formula, symmetry, system, functional, remark, result
BaPbSO6, P312, -, PET-MAD-S 1.6 (machine-learned potential), -, shear modulus (Hill average) 38.32 GPa; Young's modulus (Hill average) 101.9 GPa; elastic constant C11 197.7 GPa; elastic constant C12 114.2 GPa; elastic constant C13 55.13 GPa; elastic constant C33 115.8 GPa
TaMoW₃, I4mm, -, LDA, -, density of states within about 0.2 eV of the Fermi level 0.344 states/eV per atom
AlGaTe3, Cc, +2% biaxial strain in the (100) plane, PBEsol, -, volume 32.0 Å³/atom
SrTa2S5O, Cm, +1% uniaxial strain along [001], r2SCAN, -, computed band gap 1.57 eV
CaRu₂Zn₂B, P4/mmm, -, HSE06, -, elastic constant C33 169.0 GPa; elastic constant C44 28.60 GPa; Poisson's ratio (Hill average) 0.301; longitudinal speed of sound in a polycrystal 5.269 km/s; transverse speed of sound in a polycrystal 2.809 km/s; elastic Debye temperature 371.8 K
Hf₃BN, R3m, -, PBEsol, -, volume 14.8 Å³/atom
ordered Mg₀.₂Hg₀.₈S₀.₆Te₀.₄, I-4m2, -, PET-OMat-S (machine-learned potential), -, volume 30.2 Å³/atom
V₄CN₃, P2/m, -, r2SCAN, doubtful: two programs disagree under PBEsol, formation energy -1.04 eV/atom